* CsKCdSn (Amm2), neutral K-on-Cs antisite, 32-atom cell: r²SCAN mean outward relaxation of the nearest neighbours around the defect -0.046 Å, displacement d$_{max}$ of the most displaced host atom 0.254 Å
* monoclinic BiAuPtBaSb (P2$_1$/m, monoclinic), (100) slab, 9.8 Å thick film: LDA workfunction 3.93 eV
* monoclinic ordered Sn$_{0.75}$Ge$_{0.25}$S$_{0.75}$Se$_{1.25}$ (Pm, monoclinic), Ga$_\text{Sn}$ center (next to 2 S and 4 Se), 1 of 6 replaced: r2SCAN+rVV10 computed energy gap between occupied and unoccupied states 0.000 eV
* trigonal PdTe$_2$ (palladium ditelluride) (P-3m1, trigonal): rev-vdW-DF2 electronic DOS in a window of about ±0.4 eV centered on the Fermi energy 0.513 states/eV per atom